When LaPd6Sn (space group P4/mmm) is calculated with DFT-r2SCAN, the volume is 17.3 Å³ per atom.

When Cs3 Hf4 N8 O8 Sc8 (space group R32, #155) is calculated with r2SCAN+rVV10, the density is 6.60 g/cm³, the energy above competing phases is 43 meV/atom, the cohesive energy is 6.67 eV/atom and the states at Fermi level is 0.12 per eV per atom.

When TiSnO3 (space group I4/m) is calculated with r2SCAN+U, the density is 4.93 g/cm³.

When the Mo1 N4 Ti3(021) surface (space group Cmmm, #65) is calculated with DFT-r2SCAN, the work function is 2.97 eV.

When BiMo2O7(O3) (space group P21/m) is calculated with r2SCAN+rVV10, the formation energy is -1.48 eV per atom.

When Cs1 Sc1 Se2 (space group R-3m, #166) is calculated with r2SCAN+rVV10, the net magnetic moment is 0.00 μB per atom.

We ran DFT-r2SCAN on Ge2 Mg1 Ru2 (space group I4/mmm, #139) and found that its computed band gap is 0.00 eV.

We ran DFT-r2SCAN on the Al5 Ga2 Ir1 O12(20-1) surface (space group P-1, #2) and found that its surface energy is 1.22 J/m².